SnC4Si [P1] by HISS (remark: doubtful: the cells may differ in a second way, such as a distortion that only some of them made, so their differences needn't come from the stated change) => computed bandgap 0.00 eV